Q: What does DFT (r2SCAN) give for HfPd2Au3 (C2/m)?
A: The magnetic moment is 0.00 μB per atom.

Q: What does DFT-PBEsol give for a C15 ZrCr$_2$(311) slab (Fd$\bar{3}$m, #227) (spin polarization neglected)?
A: The vacuum work function is 3.81 eV.

Task: estimate the DFT (r2SCAN) result for BaS$_8$ (P2/c, #13).
Answer: bulk modulus B$_0$ 10 GPa

Task: estimate the DFT (r2SCAN) result for the (10-13) surface of Sc2PdB3C3Bi (P-6).
Answer: γ$_{surf}$ 1.67 J/m²